According to r2SCAN+D3(BJ), C20H12F2N4O4 (Cc) (remark: doubtful: the cells may differ in a second way, such as a distortion that only some of them made, so their differences needn't come from the stated change) has a directionally averaged hole effective mass (harmonic mean) of 8.102 mₑ. According to GLLB-SC, ullmannite-type BiIrSe (-0.8% uniaxial strain along [111]) has a directionally averaged hole effective mass (harmonic mean) of 0.303 mₑ. According to TASK, cubic CaSiO3 perovskite (-4.5% uniaxial strain along [001], other dimensions held) has a directionally averaged hole effective mass (harmonic mean) of 0.932 mₑ. At the r2SCAN+rVV10 level, MoSe2 (P-6m2) (at 2 GPa) shows a directionally averaged hole effective mass (harmonic mean) of 0.944 mₑ. Experiment gives MoSe2 (phase not stated) a hole mass of 0.75 m_e (monolayer, spin-resolved, heavier of two spin-split valence bands).